DFT results

1. FeAl2O4 (Fd-3m), -1% uniaxial strain along [110]: DFT (PBE) highest spin moment of any atom 3.478 μB, ΔE vs. the undeformed cell 0.644 meV atom⁻¹, σ_uniaxial (tensile > 0) -2.100 GPa
2. WMoS2Se2 (P-6m2), -3% biaxial strain in the (0001) plane: PBE+D3(BJ) (remark: without LO-TO splitting) highest optical phonon frequency at Γ 469 cm-1